First-principles data

crystal & space group & method & formation energy [eV/atom] \\
\hline
CsGdSe$_2$O$_8$ & P$\bar{3}$ & r²SCAN & -1.7 \\